Task: estimate the r2SCAN result for a platinum substitutional (Pt(C)) in carbon (C) (Fd3̄m, no. 227) (spin-polarized, total moment 0 μB at charge state 0 and 1 μB at charge state -1, not the lowest-energy structure but a metastable one at charge state -1) (remark: the spin is unsure; such barriers missed their lab check, and real ones can be far lower).
Answer: electron capture barrier from Marcus theory (initial charge state 0) 1.07 eV

Q: What does DD-r²SCAN give for a pair made of a carbon vacancy and silicon-site phosphorus (V(C)–P(Si)) in 4H-silicon carbide (C k site and Si k site, total magnetization 1 μB at defect charge +2 and 0 μB at +1, relaxed to a metastable local minimum at charge +1) (remark: such barriers missed their lab check, and real ones can be far lower)?
A: The electron capture barrier from Marcus theory (initial charge state +2) is 1.92 eV, the classical hole capture barrier at charge +1 from the configuration coordinate diagram is 0.28 eV and the Marcus-theory energy barrier to hole capture, initial charge +1 is 0.27 eV.

Task: estimate the r2SCAN result for magnesium-site zirconium (Zr(Mg)) in magnesia (MgO) (net magnetization 0 μB (q = +2), 1 μB (q = +1)) (remark: the carrier changes its orbital on the way; such barriers missed their lab check, and real ones can be far lower).
Answer: electron capture barrier from Marcus theory (initial charge state +2) 0.02 eV, classical hole capture barrier at charge +1 from the configuration coordinate diagram 1.91 eV and Marcus-theory energy barrier to hole capture, initial charge +1 1.73 eV

Q: What does DD-r²SCAN give for an oxygen interstitial (Oᵢ) in β-gallia (C2/m, no. 12) (spin-polarized, total moment 1 μB at charge state -1 and 0 μB at charge state -2, not the lowest-energy structure but a metastable one at charge state -2) (remark: one charge is never the lowest (negative U); one vibration describes it poorly; the host also self-traps holes; such barriers missed their lab check, and real ones can be far lower)?
A: The Marcus-theory energy barrier to hole capture, initial charge -2 is 0.25 eV.

Task: estimate the r2SCAN result for Sc on Hf's site next to a vacancy of O in HfZrO4 (Pc) (on the O site with 2 Hf + 1 Zr neighbours at a mean 2.11 Å, net spin 0 μB at charge +1 and 1 μB at charge 0) (remark: such barriers missed their lab check, and real ones can be far lower).
Answer: electron capture barrier from Marcus theory (initial charge state +1) 0.01 eV

Q: What does r2SCAN give for a pair made of an indium vacancy and oxygen-site nitrogen (V(In)–N(O)) in cubic indium sesquioxide (at the In site with 6 O neighbors (average distance 2.19 Å), spin moment 1 μB in the +3 charge state and 0 μB in the +2 charge state) (remark: it has rearranged away from the named sites; one charge is never the lowest (negative U); the same atoms are lower as another defect; one charge would lose its carrier to a band; from an extrapolated curve; such barriers missed their lab check, and real ones can be far lower)?
A: The electron capture barrier from Marcus theory (initial charge state +3) is 0.89 eV.

Q: What does HISS give for oxygen-site carbon (C(O)) in A-type lanthanum(III) oxide (spin-polarized, total moment 1 μB at charge state +3 and 2 μB at charge state +2, not the lowest-energy structure but a metastable one at charge state +3) (remark: one charge is never the lowest (negative U); such barriers missed their lab check, and real ones can be far lower)?
A: The electron capture barrier from Marcus theory (initial charge state +3) is 0.91 eV.

Task: estimate the DD-r²SCAN result for a pair made of a nitrogen interstitial defect and hafnium-site titanium (Nᵢ–Ti(Hf)) in baddeleyite-type hafnium dioxide (net magnetization 1 μB (q = +2), 0 μB (q = +1)) (remark: a lower electronic state was found; other motions may carry the capture; such barriers missed their lab check, and real ones can be far lower).
Answer: electron capture barrier from Marcus theory (initial charge state +2) 0.49 eV

Q: What does DD-r²SCAN give for aluminum-site carbon (C(Al)) in aluminum nitride (AlN) (spin-polarized, total moment 0 μB at charge state -1 and 1 μB at charge state -2, not the lowest-energy structure but a metastable one at charge state -1) (remark: it has rearranged away from the named sites; one charge is never the lowest (negative U); one vibration describes it poorly; from an extrapolated curve; such barriers missed their lab check, and real ones can be far lower)?
A: The electron capture barrier from Marcus theory (initial charge state -1) is 0.11 eV.

Q: What does DD-r²SCAN give for a pair made of a hydrogen interstitial defect and an indium vacancy (Hᵢ–V(In)) in IGZO (InGaZnO₄) (P2/m, no. 10) (cation-ordered structure, In site coordinated by 6 O, average distance 2.19 Å, total magnetic moment 2 μB for q = +2 and 1 μB for q = +1) (remark: the same atoms are lower as another defect; one vibration describes it poorly; other motions may carry the capture; from an extrapolated curve; such barriers missed their lab check, and real ones can be far lower)?
A: The electron capture barrier from Marcus theory (initial charge state +2) is 0.10 eV.

Q: What does DD-r²SCAN give for a pair made of a gallium vacancy and gallium-site indium (V(Ga)–In(Ga)) in gallium(III) nitride (GaN) (net magnetization 3 μB (q = 0), 2 μB (q = -1)) (remark: the spin is unsure; such barriers missed their lab check, and real ones can be far lower)?
A: The electron capture barrier from Marcus theory (initial charge state 0) is 0.90 eV.

Q: What does r2SCAN give for yttrium-site nickel (Ni(Y)) in cubic yttrium(III) oxide (at the Y site with 6 O neighbors (average distance 2.28 Å), spin moment 0 μB in the +1 charge state and 1 μB in the 0 charge state) (remark: a lower electronic state was found; such barriers missed their lab check, and real ones can be far lower)?
A: The electron capture barrier from Marcus theory (initial charge state +1) is 1.38 eV.

Q: What does DD-r²SCAN give for a hydrogen interstitial defect (Hᵢ) in gallium(III) phosphide (GaP) (spin-polarized, total moment 1 μB at charge state 0 and 0 μB at charge state -1, not the lowest-energy structure but a metastable one at charge state 0) (remark: one charge is never the lowest (negative U); other motions may carry the capture; such barriers missed their lab check, and real ones can be far lower)?
A: The electron capture barrier from Marcus theory (initial charge state 0) is 0.60 eV.

Q: What does HSE06 give for C on O's site next to interstitial Li in α-quartz SiO2 (P3221) (net spin 1 μB at charge +2 and 2 μB at charge +1, in a metastable form at charge +1) (remark: one charge is never the lowest (negative U); the pair isn't bound at some charges; other motions may carry the capture; one vibration describes it poorly; from an extrapolated curve; such barriers missed their lab check, and real ones can be far lower)?
A: The Marcus-theory energy barrier to hole capture, initial charge +1 is 0.12 eV.

Task: estimate the HISS result for a pair made of a hydrogen interstitial defect and oxygen-site fluorine (Hᵢ–F(O)) in alpha-aluminium oxide (spin-polarized, total moment 0 μB at charge state +2 and 1 μB at charge state +1, not the lowest-energy structure but a metastable one at charge state +2) (remark: one charge is never the lowest (negative U); the pair isn't bound at some charges; other motions may carry the capture; one vibration describes it poorly; from an extrapolated curve; such barriers missed their lab check, and real ones can be far lower).
Answer: Marcus-theory energy barrier to hole capture, initial charge +1 0.15 eV

Task: estimate the HSE06 result for a pair made of a tin substitutional and an indium substitutional (Sn(Si)–In(Si)) in silicon (Si) (net magnetization 1 μB (q = 0), 0 μB (q = -1)) (remark: the pair isn't bound at some charges; such barriers missed their lab check, and real ones can be far lower).
Answer: electron capture barrier from Marcus theory (initial charge state 0) 0.68 eV and Marcus-theory energy barrier to hole capture, initial charge -1 0.09 eV

Task: estimate the HISS result for Pt on Ti's site in rutile TiO2 (P42/mnm) (net spin 0 μB at charge 0 and 1 μB at charge -1) (remark: depends on the cell's size; the host also self-traps holes; from an extrapolated curve; such barriers missed their lab check, and real ones can be far lower).
Answer: Marcus-theory energy barrier to hole capture, initial charge -1 1.69 eV

Q: What does r2SCAN give for a zirconium interstitial (Zrᵢ) in baddeleyite (zirconium oxide) (net magnetization 0 μB (q = +2), 1 μB (q = +1)) (remark: a lower electronic state was found; the host also self-traps holes; such barriers missed their lab check, and real ones can be far lower)?
A: The Marcus-theory energy barrier to hole capture, initial charge +1 is 2.32 eV.